First-principles data

formula & symmetry & case & method & remark & highest Γ-point phonon frequency [1/cm] \\
\hline
hexagonal NbRu3Co2 & P-6m2 & - & GGA-PBEsol & without LO-TO splitting & 292 \\
tetragonal RbMg4P2Bi & P4/mmm & - & PET-OMat-S (machine-learned potential) & without LO-TO splitting & 311 \\
rhombohedral ordered BaGa0.5Al0.5 & R3m & +4.5% biaxial strain parallel to (0001) & HSE & without LO-TO splitting & 254 \\
tetragonal Ti2Ru3AgAl2 & I-4m2 & - & GGA-PBEsol & without LO-TO splitting & 376 \\